Calculated properties

| Crystal | Space group | System | Theory | Remark | Result |
|---|---|---|---|---|---|
| gas-phase dissociative ionization e⁻ + Ga(SMe)3 → Ga(SMe)2⁺ + SMe + 2 e⁻ | - | - | CCSD(T)//ωB97X-D3(BJ) | not checked against measurements | thermodynamic threshold energy at 0 K 10.16 eV |
| adsorbed cyclo[CH(SiI3)CHCHCHCH] → adsorbed cyclopentadienyl + adsorbed SiI3 on NiSi(010), Ni/Si-terminated, axes b < a < c | - | - | harmonic transition-state theory on optB88-vdW//rev-vdW-DF2 | the same calculation in rev-vdW-DF2 missed its lab check on barriers; an adsorbate has partly split | log10 of the site-normalized backward rate constant in s⁻¹ at unit coverages, 300 °C -4.5 |
| monoclinic HfO2 | P21/c | Os on Hf's site, charge -1, spin 1/2, about C1 symmetry, nucleus: O with 3 Hf at 2.13 to 2.24 Å and 1 Os at 2.21 Å, 2.21 Å from the atom with the most spin | r²SCAN on HSE06 geometries | in a test radical the isotropic part was over 25% off the all-electron value | a_iso(¹⁷O) -7.59 MHz; uniaxial hyperfine constant b of the oxygen-17 nucleus (A∥ = a + 2b) -2.53 MHz |
| a free-standing (-111) film of 6 cation layers cut from monoclinic (P21/c) ZrO2 | - | bare, doped with 1 Al for Zr and 1 F for O per 44 Å² cell, dopants in the outermost cation layer | r²SCAN+rVV10 | not checked against measurements | average effective coordination number of Al 5.0; average Al–ligand distance in the first coordination shell 1.875 Å; average atoms-in-molecules (AIM) charge on aluminum 2.50 e; mean cation CN of F 2; average F–ligand distance in the first coordination shell 2.240 Å; average atoms-in-molecules (AIM) charge on fluorine -0.80 e |
| rutile TiO2 | - | F(O)-F(O) associate, charge +1, spin 1/2, about C1 symmetry, nucleus: Ti with 6 O at 1.86 to 2.03 Å, 2.87 Å from the atom with the most spin | DD-PBE0 on HSE06 geometries | hardly checked against measurements for such a metal; this charge is never the stable one; much of the isotropic part may be the PAW potential's error; the orbital term is left out, and may be large | ⁴⁷Ti Fermi contact term a_iso 3.37 MHz |
| HfSiO4 | I41/amd | Si on Hf's site next to Si on Hf's site, charge +2, spin 1, about C1 symmetry, nucleus: Si with 4 O at 1.60 to 1.70 Å, 1.7 Å from the atom with the most spin | DD-PBE0 on HSE06 geometries | - | spin density integrated over the atom's Voronoi cell -0.004 electrons |
| NO* on CoSi2(111) (Si-terminated) with 5.4 N per nm² pre-adsorbed | - | A = 1.12 nm² | rev-vdW-DF2 | this method missed its lab check on clean surfaces; the surface itself rearranges; the layer rearranges into a higher form than its reference, and a lower one may exist; the layer has a lower arrangement that the search missed; may include a further rebuilding of the surface; the layer is metastable | E_ads (negative if bound) -2.47 eV |
| indium gallium zinc oxide InGaZnO4 | P2/m, #10 | H(i)-Va(Zn) associate, ordered cation arrangement, net magnetization 1 μB (q = 0), 0 μB (q = -1) | HSE06 + one-dimensional multiphonon theory | one charge is never the lowest (negative U); the carrier changes its orbital on the way; from an extrapolated curve; other routes probably dominate; such values missed their lab check badly, and real capture can be far faster | hole capture cross-section σp at 150 K via direct multiphonon emission, defect charge q = -1 before capture 6.1e-15 cm² |
| amorphous 1:1:2 indium-gallium-zinc oxide | - | O atom (bonded to 3 In and 1 Zn; 3.02 Å from the defect) at interstitial H (charge -1; as H on metal; nearest metals Ga at 1.6 Å, In at 2.2 Å, Zn at 2.6 Å, Zn at 2.7 Å and Ga at 3.6 Å) | r2SCAN meta-GGA | such values missed their lab check; a learned potential made the glass; usually not the lowest form at this charge; includes a lasting rearrangement of the glass | ¹⁷O quadrupolar coupling constant C_Q 1.90 MHz; asymmetry parameter η of the electric field gradient tensor 0.52 |
| Al8SbAs7 | F-43m | Se on As's site, an ordered alloy, on the 24g site with 4 Al neighbours at a mean 2.47 Å, with the pure elements as reservoirs | HSE06 hybrid DFT | not checked against measurements | defect formation enthalpy with the Fermi energy at midgap -0.35 eV; most stable charge state with the Fermi level at midgap 1 e; formation energy (charge +1, Fermi level at VBM) -1.19 eV |
| magnesium zinc selenide MgZn7Se8 | F-43m, #216 | Si(i), alloy with an ordered atomic arrangement | r2SCAN meta-GGA | - | QTAIM charge of the Si atom with the defect in the +2 charge state 0.69 e; QTAIM charge of the Si atom with the defect in the 0 charge state 0.66 e; QTAIM charge of the Si atom with the defect in the -1 charge state 0.25 e |
| amorphous SiO2 with 4.1 OH/nm² | - | band of the bend of OH bonded to Si (mixed with the motion of the slab's own bonds; the 3rd highest in wavenumber of 3 such; 2 modes per cell) at the reacting site after the step O-H* + O-MoOCl3* → (O)2MoOCl2* + HCl (earlier: MoOCl4 binds at O-H and loses Cl as HCl), simulation cell of 1.5 nm² | rev-vdW-DF2 | not checked against measurements; one small patch, and a learned potential made the glass; the product may have lower forms | IR band intensity per simulation cell (electric field along the surface normal) 55 km/mol |
| non-crystalline In-Zn oxide of metal composition In:Zn = 1:3 | - | Zn atom (bonded to 4 O; 3.51 Å from the defect) at an O vacancy (charge +2; the missing O was bonded to 4 Zn; nearest metals Zn at 2.2 Å, Zn at 2.4 Å, Zn at 2.5 Å, Zn at 2.8 Å and Zn at 3.5 Å) | r2SCAN meta-GGA | such values missed their lab check; a learned potential made the glass | ⁶⁷Zn C_Q -15.2 MHz; asymmetry parameter η of the electric field gradient tensor 0.23 |
| Zn2SnO4 (P4122) with 12.5% of the Sn sites occupied by W (1.5×10²¹ cm⁻³) | - | non-SOC calculation, ordered array of neutral impurities, host at its undoped r2SCAN lattice constants | HSE06 on r²SCAN geometries | not checked against measurements | W character at the bottom of the conduction band 3.0 %; exchange splitting of the conduction band minimum (minority minus majority spin) 0.004 eV |
| the gas-phase dissociation Mg(SiMe3)Cl → MgCl + SiMe3 | - | - | PBE0-D3(BJ)//ωB97X-D3(BJ) | not checked against measurements | BDE(0 K) 2.31 eV |
| amorphous Ta2O5 with 4.7 OH per nm² | - | surface O atom (bonded to 2 H and Ta; donating an H bond to Cl; 2.0 Å below the adsorbate-free surface's top heavy atom) beside the adsorbed product of the step O-H* + TaCl5 → O-TaCl4* + HCl, coverage 0.79 per nm² | r²SCAN ΔSCF on r²SCAN+rVV10 geometries | its lab check passed, but had no case like this; one small patch, and a learned potential made the glass; the surface is metastable, as it has a lower form; the product may have lower forms | O 1s BE (vs. E_vac of the adsorbate-free surface, one-point calibration to experiment) 538.57 eV; O 1s BE shift from the substrate signal 3.34 eV; ΔBE_initial(O 1s) vs. substrate peak 1.36 eV; O 1s final-state shift vs. the substrate line 1.98 eV |